Simulation summary

## hafnium titanium vanadium nitride (HfTiVN₃) (P3m1, #156)
LAK results
remark: doubtful: it includes the strain energy of another functional's geometry
heat of formation: -1.55 eV/atom